Simulation summary

PBE0-D3(BJ)//ωB97X-D3(BJ) gives the gas-phase dissociation SiCpF3 → SiCpF2 + F (remark: not checked against measurements) a BDE at 0 K of 6.69 eV.
B2GP-PLYP-D3(BJ)//ωB97X-D3(BJ) gives the gas-phase dissociation GeCl3(SMe) → GeCl3 + SMe (remark: not checked against measurements) a BDE at 0 K of 3.08 eV.
B2GP-PLYP-D3(BJ)//ωB97X-D3(BJ) predicts that the gas-phase dissociation TiPhCl3 → TiPhCl2 + Cl (remark: not checked against measurements) has a BDE at 0 K of 4.32 eV.
ωB97M-V//ωB97X-D3(BJ) predicts that Br atom loss from gaseous InOBr to form InO (remark: not checked against measurements) has a BDE at 0 K of 2.54 eV.